DFT results

crystal & space group & case & functional & energy of formation [eV] \\
\hline
SrCa6Pb & P4/mmm, tetragonal & neutral Ca_i center, 32-atom supercell, referenced to the pure elements & PET-OMat-S (machine-learned potential) & 1.36 \\
TiCo3Al2 & Pmma, orthorhombic & neutral Co_Al center (site 2 of 2), 24-atom supercell, referenced to the pure elements & PBE & 1.70 \\